Calculated properties

At the PW91 level, ordered Na₀.₇₅Li₀.₂₅Br [Pm3̄m] (remark: doubtful: it includes the strain energy of another functional's geometry) shows a mixing enthalpy with respect to Fm3̄m NaBr and Fm3̄m LiBr of 20.03 meV per atom.